Simulation summary

We ran r²SCAN on the (101) face of ordered NbW0.8Mo0.2 in P4/mmm, no. 123 (6.3 Å slab) and found that its E_vac − EF is 3.88 eV. When Ta2Mn3Ni intermetallic in P63/mmc, no. 194 is calculated with MACE-MPA-0 (machine-learned potential), the formation enthalpy is -0.28 eV/atom.